MACE-MPA-0 (machine-learned potential) gives a (0001)-oriented Ta3Te4 surface (P63/m) (7.1 Å thick) a surface energy γ of 0.5 J/m².
MS0 predicts that Ag8Zn4Sn4S4Te11I (P1) has a calculated HOMO-LUMO energy gap ΔEHL of 0.000 eV.
SCAN predicts that CdHg3Te4 (I-42m) has a calculated HOMO-LUMO energy gap ΔEHL of 0.000 eV.
AM05+U predicts that a Lu dopant on a Mg site (Lu_Mg) (4-fold site) in Mg3BN3 (P63/mmc) (1-in-24 replacement) has a calculated largest Eg near the Fermi energy of 0.989 eV and a calculated HOMO-LUMO energy gap ΔEHL of 0.000 eV.
PET-MAD-S 1.6 (machine-learned potential) predicts that Al substituting for Si (next to 1 Fe, 7 Hf and 1 Si) in Hf2FeSi2 (C2/m) (1 in 12) has a substitutional energy of 1.2 eV.
hybrid DFT (HSE06) predicts that a (101)-oriented W3B2 surface (P4/mbm) (9.7 Å thick) has a calculated band gap Eg of 0.0 eV.
hybrid DFT (HSE06) predicts that a (010)-oriented InGaAl3Sb5 surface (Cm) (8.8 Å thick) has a calculated min. direct gap of 1.316 eV.
DFT (PBEsol) gives Ag3Al (R-3m) an average DOS within approximately ±0.2 eV of the Fermi level of 0.295 states/eV per atom.
SG4 gives a (001)-oriented Hf2Ni3Cu4 surface (C2/m) (6.0 Å thick) an average DOS within approximately ±0.2 eV of the Fermi level of 0.776 states/eV per atom.
GW (G₀W₀@r²SCAN) predicts that Se substituting for S (4-fold site) in MgS2O7 (P-1) (1 in 8) has a calculated largest Eg near the Fermi energy of 8.815 eV and a calculated HOMO-LUMO energy gap ΔEHL of 8.815 eV.
PET-MAD-S 1.6 (machine-learned potential) gives a neutral Pt vacancy (V_Pt) (next to 3 Se and 3 Te) in Pt3TeS2Se3 (P3m1) (36-site supercell, all Δμ = 0 relative to the elemental phases) (remark: doubtful: it includes the strain energy of another functional's geometry) a formation enthalpy of 2.7 eV.
MS-PBEl gives LaIn6 (P4/nbm) (remark: doubtful: it includes the strain energy of another functional's geometry) a ΔHf of -0.3 eV per atom.
LAK gives HfWC (P31m) an average DOS within approximately ±0.4 eV of the Fermi level of 0.416 states/eV per atom.
hybrid DFT (HSE06) predicts that O substituting for F (site 1 of 2) in Ba2CdSe2F2 (P-4m2) (1 in 8) (remark: doubtful: it includes the strain energy of another functional's geometry) has a substitutional energy of 4.0 eV.
DFT (PBEsol) predicts that a Zn dopant on a Mg site (Zn_Mg) in Sr2MgAg (P4/mmm) (1-in-8 replacement) has a substitutional energy of -0.1 eV.
DFT (r2SCAN) gives a (001)-oriented NbRhNi2 surface (Pmmn) (4.6 Å thick) a surface energy γ of 2.7 J/m².
DFT (r2SCAN) predicts that a Sb dopant on a Ge site (Sb_Ge) (6-fold site) in EuCoGe3 (I4mm) (1-in-15 replacement) has an average DOS within approximately ±0.4 eV of the Fermi level of 1.147 states/eV per atom, a spin polarization ratio near the Fermi energy of 69.19 %, a cell spin magnetic moment of 33.63 μ_B and a largest local spin magnetic moment μ_spin of 6.768 μ_B.
Hartree-Fock gives a B dopant on a Ge site (B_Ge) (site 1 of 3) in triclinic CaGe2O5 (1-in-8 replacement) a calculated HOMO-LUMO energy gap ΔEHL of 12.55 eV.
GAM predicts that a W dopant on a vanadium site (W_V) in VCoSi (P63mc) (1-in-12 replacement) (remark: doubtful: it includes the strain energy of another functional's geometry) has a substitutional energy of 0.4 eV.
hybrid DFT (HSE06) predicts that a Pb dopant on an In site (Pb_In) in Mg9InSn2 (P4/mmm) (1-in-4 replacement) has an average DOS within approximately ±0.4 eV of the Fermi level of 0.334 states/eV per atom.
DFT (PBEsol) gives Li substituting for Ag (4-fold site) in Sr2Ag3ZnAl4 (C222) (1 in 9) a substitutional energy of 0.4 eV.
hybrid DFT (HSE06) gives a Co dopant on a Cu site (Co_Cu) (12-fold site) in Hf3Cu4Si2 (P-62m) (1-in-12 replacement) an average DOS within approximately ±0.4 eV of the Fermi level of 0.273 states/eV per atom.
hybrid DFT (HSE06) gives Co substituting for Cu (6-fold site) in CaCu4P2 (R-3m) (1 in 16) an average DOS within approximately ±0.4 eV of the Fermi level of 0.162 states/eV per atom.
hybrid DFT (HSE06) gives a (110)-oriented HfZr4C5 surface (I4/mmm) (9.3 Å thick) an E_vac − EF of 4.1 eV.
rev-vdW-DF2 gives a neutral Te vacancy (V_Te) (site 2 of 10) in Ta4WTe10 (Cm) (45-site supercell, all Δμ = 0 relative to the elemental phases) (remark: doubtful: it includes the strain energy of another functional's geometry) a formation enthalpy of 1.5 eV.
hybrid DFT (HSE06) predicts that a (010)-oriented CaHOAt surface (C2/m) (10.4 Å thick) has an electron affinity (EA) of 2.0 eV.
LAK gives a N dopant on a C site (N_C) in Nb4InC2Se (P-6m2) (N doping level: 25%) an average DOS within approximately ±0.4 eV of the Fermi level of 0.450 states/eV per atom.
DFT (r2SCAN) gives an In dopant on a Pd site (In_Pd) (next to 2 Pd, 6 Ru and 4 Ta) in Ta2Ru3Pd3 (Pmmm) (1-in-12 replacement) an average DOS within approximately ±0.4 eV of the Fermi level of 0.645 states/eV per atom.
SevenNet-l3i5 (machine-learned potential) gives a (100)-oriented Be2Zn3SSe4 surface (I-4m2) (5.7 Å thick) a surface energy γ of 0.4 J/m².
HISS+SOC gives a (10-10)-oriented LiSbF6 surface (R-3) (4.5 Å thick) an electron affinity (EA) of 5.8 eV.
PET-OMat-S+D3(BJ) (machine-learned potential) predicts that Zn4SnGe3N8 (P1) has an isotropic aggregate VS of 3.720 km s⁻¹ and a Debye temperature from elastic constants of 538.7 K.
DFT (r2SCAN) gives a (110)-oriented SrSbS2I surface (P21/m) (16.8 Å thick) an electron affinity (EA) of 3.9 eV.